Formula; System; Method; Remark; Result
regular Si–O bond near the SiO₂/Si₀.₇₅Ge₀.₂₅(001) interface, with the Si₀.₇₅Ge₀.₂₅ strained to Si; 0.6 Å into the Si0.75Ge0.25 from interface 1, total charge 0, reaction: Si-O + NH3 → Si-NH2 + H-O; DFT-HSE06; "one path at one site in one model; the bonds that change differ from those named; not checked against measurements"; "energy change from the isolated neutral site and gaseous NH₃ to the initial state 0.57 eV; saddle-point energy relative to the neutral site and NH₃ at infinite separation 2.33 eV; FS energy referenced to the separated reactants, neutral site and gas-phase NH₃ 2.09 eV"
O vacancy near the interface of SiO₂ on both polar faces of 4H-SiC; 3.1 Å into the amorphous SiO2 from interface 1, the Si face, (0001), of 4H-SiC against SiO2, total charge 0, reaction: Si-Si + NH3 → Si-NH2 + H-Si; HISS; "one path at one site in one model; the bonds that change differ from those named; an end point may not be fully relaxed; the reactants have a lower arrangement; not checked against measurements"; energy change from the isolated neutral site and gaseous NH₃ to the initial state 0.83 eV